First-principles data

PET-OMat-S (machine-learned potential) gives CaAu₂GeS₄ (space group I222) a shear modulus (Hill average) of 6.06 GPa, a Young's modulus (Hill average) of 15.72 GPa, a Poisson's ratio (Hill average) of 0.297, a longitudinal speed of sound in a polycrystal of 2.031 km/s, a transverse speed of sound in a polycrystal of 1.091 km/s and an elastic Debye temperature of 122.6 K.
MACE-MPA-0 (machine-learned potential) predicts that Nb5Zn (space group Cmmm) has a shear modulus (Hill average) of 41.55 GPa, a Young's modulus (Hill average) of 114.9 GPa, a Poisson's ratio (Hill average) of 0.382, a longitudinal speed of sound in a polycrystal of 5.092 km/s, a transverse speed of sound in a polycrystal of 2.223 km/s and an elastic Debye temperature of 288.2 K.